Computed values

Within DFT-r2SCAN, tetragonal Ga1 O4 Ru1 in I41md is found to have a theoretical band gap of 0.1 eV.

tetragonal N5 Ti4 V1 in I4/mmm (no spin) was studied in DFT-r2SCAN, where its theoretical band gap equals 0.0 eV.

rhombohedral Cr1 F6 Mg1 in R-3 was studied in DFT (HSE06), where its bandgap of the HSE06 calculation used as input to G0W0 equals 3.14 eV.

Experimentally, MoF3 (R-3c) has a density of 4.64 g/cm³. Within DFT-HSE06, cubic molybdenum trifluoride in Pm-3m is found to have a theoretical direct band gap of 4.14 eV and a crystallographic density D_x of 3.74 g/cc.

KSbS3 in C2/c was studied in r²SCAN+rVV10, where its volume equals 30 Å³/atom.

Experimentally, LiAsO3 (C2/c) has a density of 3.66 g/cm³ (single crystal, pycnometry). ilmenite-type lithium metaarsenate in R-3 was studied in DFT-r2SCAN, where its crystallographic density D_x equals 4.54 g/cc, its decomposition energy (negative if stable) equals -39 meV atom⁻¹ and its E_coh equals 4.31 eV/atom.

Within r²SCAN+rVV10, hexagonal Br1 Ca1 H1 S1 in P63mc is found to have a volume of 24 Å³/atom.

Within r²SCAN+U, with Eu²⁺ and U = 5 eV, orthorhombic B1 Br1 Eu2 N2 in Pnnm is found to have a lowest empty 4f level in r2SCAN+U of 10.8 eV and a r2SCAN+U energy of the highest occupied 4f state of 0.6 eV.

tetragonal praseodymium oxytelluride in I4/mmm was studied in DFT-PBE, where its crystallographic density D_x equals 6.61 g/cc and its decomposition energy (negative if stable) equals -152 meV atom⁻¹.

Experiment gives ZnSO4 (Pnma) a density of 3.8 g/cm³. Within DFT-HSE06, tetragonal zinc sulphate in I-4 is found to have a theoretical direct band gap of 7.09 eV, a crystallographic density D_x of 2.82 g/cc and a decomposition energy (negative if stable) of -66 meV atom⁻¹.

K2SO4 in P63mc was studied in DFT-HSE06, where its theoretical band gap equals 6.4 eV.

Within DFT-r2SCAN, rhombohedral Li1 O2 Tl1 in R-3m is found to have a ΔE_f of -1.2 eV/atom.